First-principles data

r2SCAN run on Hf4MoC3N2 [R-3m] finished: 450 nm reflectance = 33 %, 550 nm reflectance = 37 %, 633 nm reflectance = 59 %, 650 nm reflectance = 61 %
r2SCAN run on CaNi2RuGa4 [R-3m] finished: resistivity–mean free path product along the worst axis = 55.5 ×10⁻¹⁶ Ω m²
r2SCAN run on Rb2Zn2OS2 [C2/m] finished: Rb-site V_zz = -2.30 ×10²¹ V/m², asymmetry parameter η of the Rb EFG tensor = 0.94, magnitude of C_Q(Rb) = 7.42 MHz, highest ν_NQR(Rb) = 4.22 MHz, Zn-site V_zz = -5.89 ×10²¹ V/m², asymmetry parameter η of the Zn EFG tensor = 0.62
r²SCAN+rVV10 run on Rb2CePuSe4 [P2/m] finished: ρ = 5.59 g/cm3
r2SCAN run on CuZnGa4 [I4/mcm] finished: modulus of rigidity = 42.0 GPa, Young's modulus = 108 GPa, Poisson ratio (ν) = 0.28, ρ = 7.06 g/cm3, bulk modulus = 80.3 GPa, A^U = 0.24
r²SCAN+rVV10 run on CaLaAgSe2S [Cmcm] finished: d_NN(Ag–S) = 2.57 Å, d_NN(Ag–Se) = 2.61 Å, d_NN(Ca–S) = 2.89 Å, d_NN(La–S) = 2.98 Å
r²SCAN+rVV10 run on Pt2IrO6 [C2/m] finished: mean Bader atomic volume of platinum = 13.0 Å^3, mean Bader atomic volume of iridium = 12.9 Å^3, mean Bader atomic volume of oxygen = 11.0 Å^3
r2SCAN run on Hf6FeSb2 [P-62m] finished: d_NN(Hf–Fe) = 2.58 Å, d_NN(Hf–Sb) = 2.97 Å
r²SCAN+rVV10 shifted to the HSE06 gap run on C24H18Cu2I2N4O3 [C2] finished: n(0) = 1.98, ion-clamped dielectric constant = 3.92, real part of the complex refractive index at 589 nm = 2.11, long-wavelength birefringence = 0.304, birefringence Δn at 589 nm = 0.438, threshold energy for direct absorption of 1 per micrometer = 2.45 eV
r²SCAN+rVV10 run on K3Y3TiSe8 [R-3m] finished: mean atomic volume = 29.2 A^3/atom
r2SCAN run on Y3Mg2TiS8 [R-3m] finished: Y-site V_zz = 1.77 ×10²¹ V/m², asymmetry parameter η of the Y EFG tensor = 0.85, Mg-site V_zz = 0.17 ×10²¹ V/m², asymmetry parameter η of the Mg EFG tensor = 0.00, magnitude of C_Q(Mg) = 0.820 MHz, highest ν_NQR(Mg) = 0.246 MHz
r²SCAN+U run on Sr2LaMoO6 [C2/m] finished: La 5d PDOS per atom integrated over occupied states = 1.3, barycentre of the filled part of the La 5d band referenced to the valence band edge E_v = -3.72 eV, La 4f PDOS per atom integrated over occupied states = 0.3, barycentre of the filled part of the La 4f band referenced to the valence band edge E_v = -2.68 eV, Mo 4d PDOS per atom integrated over occupied states = 3.5, barycentre of the filled part of the Mo 4d band referenced to the valence band edge E_v = -4.65 eV
r2SCAN run on SrIrSbO6 [P-31c] finished: energy above the hull (EAH) = 34 meV per atom, cohesive energy per atom = 4.88 eV per atom, ρ = 6.40 g/cm3, formation energy with SOC = -1.717 eV per atom
r2SCAN run on Na4CrO5 [I4] finished: effective hole mass parallel to the ab plane = 17 m_0, hole effective mass along the c axis = 23 m_0
r2SCAN run on Ag11Sb3 [Amm2] finished: Ag 4d PDOS at E_F (states/eV/Ag atom) = 0.029, Sb 5s PDOS at E_F (states/eV/Sb atom) = 0.027, Sb 5p PDOS at E_F (states/eV/Sb atom) = 0.33
r2SCAN run on CaPt4As6 [C2/c] finished: Pt 5d PDOS per atom integrated over occupied states = 8.9, barycentre of the filled part of the Pt 5d band referenced to the valence band edge E_v = -3.61 eV, As 4s PDOS per atom integrated over occupied states = 1.7, barycentre of the filled part of the As 4s band referenced to the valence band edge E_v = -11.21 eV, As 4p PDOS per atom integrated over occupied states = 3.5, barycentre of the filled part of the As 4p band referenced to the valence band edge E_v = -3.71 eV
r2SCAN run on Ra2InO3F [P4/nmm] finished: average net Bader charge per Ra atom = 1.61 e, average net Bader charge per In atom = 1.88 e, average net Bader charge per O atom = -1.41 e, average net Bader charge per F atom = -0.89 e
r²SCAN+rVV10 run on Ba2IrSnN [P4/mmm] finished: resistivity–mean free path product along the worst axis = 21.5 ×10⁻¹⁶ Ω m²
GW (G0W0@r²SCAN) run on ZnGaAsS [R3m] finished: theoretical E_g = 2.15 eV
r2SCAN run on Rb4CmF10 [P-1] finished: energy above the hull (EAH) = 21 meV per atom, cohesive energy per atom = 3.84 eV per atom, ρ = 4.37 g/cm3, formation energy with SOC = -2.827 eV per atom
r2SCAN run on Mg23Al30 [R-3] finished: modulus of rigidity = 20.5 GPa, Young's modulus = 55.5 GPa, Poisson ratio (ν) = 0.35, ρ = 2.27 g/cm3, bulk modulus = 62.3 GPa, A^U = 0.29
r2SCAN run on Ti3Pd [Pm-3n] finished: Ti 3d PDOS at E_F (states/eV/Ti atom) = 0.94, Pd 4d PDOS at E_F (states/eV/Pd atom) = 0.15
r2SCAN run on La2Rh3As [R-3m] finished: real relative permittivity (n² − k²) at 633 nm = -2.5, optical dielectric constant (imaginary part, 633 nm) = 23
r²SCAN+rVV10 run on ordered Hf0.75Ti0.25Se2 [R-3m] finished: effective hole mass parallel to the ab plane = 0.20 m_0, hole effective mass along the c axis = 3.5 m_0
r2SCAN run on CsCr3S5 [C2/m] finished: energy above the hull (EAH) = 0.0 meV per atom, cohesive energy per atom = 4.06 eV per atom, ρ = 4.09 g/cm3
r²SCAN+rVV10 run on BaGaAs [Cm] finished: electron density-of-states effective mass = 0.81 m_0, conduction band effective density of states N_c at 300 K = 1.8e+19 cm^-3, energy separation between the two lowest conduction bands = 0.54 eV, effective mass of holes = 0.65 m_0, density-of-states mass m_d* for holes = 0.69 m_0, effective density of states in the valence band at 300 K = 1.4e+19 cm^-3
r2SCAN run on ErMo2Al4 [I4/mmm] finished: Mo-site V_zz = -11.5 ×10²¹ V/m², asymmetry parameter η of the Mo EFG tensor = 0.00, magnitude of C_Q(Mo) = 6.09 MHz, highest ν_NQR(Mo) = 1.83 MHz, Al-site V_zz = -3.00 ×10²¹ V/m², asymmetry parameter η of the Al EFG tensor = 0.26
r²SCAN+rVV10 run on Pb6Sb2AsI3 [C2/m] finished: d_NN(Pb–As) = 2.97 Å, d_NN(Pb–Sb) = 3.12 Å, d_NN(Pb–I) = 3.43 Å
r2SCAN run on K2CrHf2S6 [C2/m] finished: energy above the hull (EAH) = 0.0 meV per atom, cohesive energy per atom = 4.87 eV per atom, ρ = 4.24 g/cm3, formation energy with SOC = -1.627 eV per atom
r2SCAN run on Y6InS4 [Cmcm] finished: Y 4d PDOS at E_F (states/eV/Y atom) = 0.66, In 5s PDOS at E_F (states/eV/In atom) = 0.016, In 5p PDOS at E_F (states/eV/In atom) = 0.23, S 3p PDOS at E_F (states/eV/S atom) = 0.049
r²SCAN+rVV10 run on BaSiP2 [C2/c] finished: b-axis hole effective mass = 1.5 m_0, effective mass of holes at 4° to the a-axis = 1.6 m_0, hole effective mass m_h* at 4° from the (001) normal = 6.7 m_0
r2SCAN run on Ca2ScHfP4 [P2/m] (remark: metallic, and in good metals electrons carry most of the heat) finished: B/G = 1.76, longitudinal sound velocity = 5.84 km/s, sound velocity v_T (shear mode) = 3.32 km/s, mean acoustic wave velocity = 3.69 km/s, T_D = 397 K, κ_min = 0.91 W m-1 K-1